Compound; Space group; Case; Functional; Mixing energy [meV per atom]; Ω (regular solution model) [eV per shared site]; Mass density [g/cm3]; Deviation from Vegard's law, (V − V_Vegard)/V_Vegard [%]
V0.75Pd0.25F3; C2/c; random alloy; r²SCAN+U; -8.8; -0.188; 3.96; 1.1